Relaxed structures from a DFT study of F on O's site next to Si on Y's site in Y2O3 (Ia-3); on the Y site with 6 O at 2.25 to 2.33 Å

They can include metastable forms, forms that only their symmetry keeps from distorting, and reference structures, such as a clean host or a free molecule. Many lattices were held, and may come from another functional. Learned potentials proposed many of the starting structures, and made any amorphous part.

A supercell with the defect (1 F, 95 O, 1 Si and 63 Y atoms, charge -2), relaxed in r2SCAN:
160
Lattice="0 -10.6089 -10.6089 -10.6089 10.6089 0 10.6089 0 -10.6089" pbc="T T T"
O 6.786 -6.685 -20.177
O 9.477 -9.143 -19.795
O 1.355 -1.021 -19.705
Y 7.61 -5.307 -18.569
Y -2.326 0.006 -18.542
Y 5.284 -2.635 -18.257
Y 0 2.644 -18.257
O 9.216 -6.367 -17.414
O 3.923 -4.257 -17.41
O 1.374 1.045 -17.397
O 6.34 -6.805 -17.295
O 1.036 -3.815 -17.273
O -1.038 -1.495 -17.279
O 6.775 -3.933 -16.972
O 3.802 -1.379 -16.962
O -1.497 1.37 -16.923
Y 7.932 -7.625 -15.896
Y 0.021 -5.336 -15.879
Y 5.3 -5.333 -15.906
Y 10.6 -5.314 -15.921
Y 2.657 -3.001 -15.916
Y -2.64 -2.311 -15.901
Y 0.005 0.005 -15.913
Y 2.648 2.313 -15.912
O -1.478 -3.925 -14.867
O 9.102 -3.938 -14.895
O 1.504 -1.379 -14.87
O -3.848 1.359 -14.861
O 3.795 -6.728 -14.846
O 4.267 -3.818 -14.541
O -4.243 -1.503 -14.529
O 6.322 -1.492 -14.544
O 1.05 1.491 -14.53
O -1.05 3.792 -14.536
O 3.861 -9.711 -14.365
O 6.667 -6.352 -14.422
O 1.391 -4.256 -14.408
O -1.363 -1.046 -14.413
O 3.926 1.044 -14.411
Y 0.009 -2.656 -13.602
Y 5.249 -8.019 -13.513
Y 3.023 -5.3 -13.257
Y 2.312 0.002 -13.26
Y 7.595 -0.002 -13.273
Y -2.315 5.299 -13.272
Y -2.306 -5.306 -13.246
Y -2.97 0.009 -13.25
Y 0.033 -8.02 -12.956
Y -5.319 -2.63 -12.928
Y 5.304 -2.646 -12.919
Y 0.014 2.659 -12.915
Si -7.519 0.552 -12.808
O -6.757 -0.962 -12.242
O 1.428 -6.406 -12.138
O -3.942 -4.244 -12.105
O 6.677 -4.241 -12.107
O 3.931 -1.029 -12.103
O -1.324 1.034 -12.106
O 1.399 4.262 -12.099
O 4.357 -6.652 -11.989
O -1.042 -3.81 -11.988
O 1.052 -1.491 -11.99
O -4.102 1.545 -11.991
O 6.338 1.498 -11.979
O 4.265 3.822 -11.98
O -1.1 6.739 -12.018
O -3.85 -1.353 -11.668
O 6.799 -1.374 -11.651
O 1.518 1.381 -11.65
O -1.46 3.926 -11.653
O -1.486 -6.694 -11.648
O 3.817 -3.89 -11.647
F 0.962 -8.824 -10.907
Y 2.808 -7.625 -10.668
Y -8.015 -2.285 -10.651
Y -5.38 0.154 -10.699
Y -5.31 -5.292 -10.609
Y 0.025 -5.342 -10.617
Y 5.334 -5.254 -10.588
Y -2.664 -2.979 -10.622
Y 2.652 -2.303 -10.605
Y 0.017 0.002 -10.602
Y 5.304 0.001 -10.602
Y -2.606 2.336 -10.588
Y 7.967 2.303 -10.604
Y 2.65 3.002 -10.6
Y 0.019 5.342 -10.639
Y -2.632 7.606 -10.63
Y -0.075 10.478 -10.645
O 1.495 -3.923 -9.591
O -1.488 -1.377 -9.6
O 3.802 1.375 -9.555
O -6.806 1.421 -9.451
O -3.78 3.959 -9.543
O 1.52 6.688 -9.539
O -1.537 9.216 -9.523
O -6.368 -1.454 -9.278
O 1.051 -6.745 -9.199
O -4.263 -3.808 -9.24
O 4.271 -1.503 -9.234
O -1.016 1.482 -9.232
O 1.034 3.815 -9.237
O -4.217 6.826 -9.213
O -1.385 -4.27 -9.135
O 1.383 -1.057 -9.112
O 6.653 1.035 -9.102
O -3.935 1.089 -9.129
O -6.657 4.264 -9.141
O 3.928 4.263 -9.114
O -1.353 6.347 -9.119
Y -0.012 -2.66 -8.303
Y 5.293 2.643 -8.289
Y -5.28 2.668 -8.268
Y 0.009 7.955 -8.289
Y 2.301 -5.32 -7.975
Y -7.619 0.005 -7.959
Y -2.333 -0.003 -7.977
Y 2.308 5.304 -7.955
Y 2.996 -0.014 -7.941
Y -2.966 5.318 -7.94
Y 0.003 2.639 -7.6
Y -5.298 7.951 -7.605
O 1.379 1.032 -6.851
O -3.959 -1.04 -6.812
O -1.36 4.272 -6.771
O -6.66 6.321 -6.823
O -3.934 9.558 -6.772
O 1.029 -3.864 -6.726
O -1.106 -1.503 -6.727
O -6.338 1.509 -6.651
O 4.266 1.473 -6.653
O -4.236 3.826 -6.663
O 3.824 -1.405 -6.361
O -1.556 1.387 -6.406
O 1.518 3.932 -6.365
O -9.117 3.912 -6.342
O -3.799 6.685 -6.333
Y -2.659 -2.313 -5.319
Y -5.31 0.002 -5.309
Y 0 0.006 -5.275
Y 2.588 2.284 -5.279
Y -2.634 2.994 -5.287
Y -5.301 5.31 -5.299
Y -7.99 7.599 -5.322
Y -5.322 10.573 -5.294
O 1.276 -1.556 -4.543
O -3.823 1.385 -4.26
O -6.795 3.927 -4.258
O 0.78 1.779 -4.203
O -1.086 3.852 -3.875
O -6.337 6.796 -3.929
O -1.435 -1.037 -3.82
O -3.938 4.266 -3.795
O -9.226 6.293 -3.816
Y 0.031 -2.605 -3.033
Y -5.307 2.657 -2.992
Y -7.606 5.316 -2.659
O -1.389 1.015 -1.513
O -9.812 8.817 -1.159
O -6.8 6.717 -1.048
